* TaP (I41md), Mn substituting for Ta, 25% Mn: PBEsol+DMFT maximum dynamically screened moment of a d shell in the paramagnetic state 1.981 μ_B, maximum instantaneous local moment of a d shell 2.796 μ_B
* monoclinic Sr2CoZnO2Se2 (Cm), neutral V_Se defect (next to 3 Co), 32-atom supercell: DFT (r2SCAN) total magnetization of the cell 0.000 μ_B, largest single-site spin moment (m_max) 2.194 μ_B